First-principles data

Within DFT-r2SCAN, oxygen-site nitrogen (NO) in argutite (GeO₂) (defect charge -1, point group C2v) is found to have an interatomic distance d_N–Ge from the defect N, averaged over 3 adjacent Ge atoms of 1.817 Å and a total spin moment m_spin of 0 μB.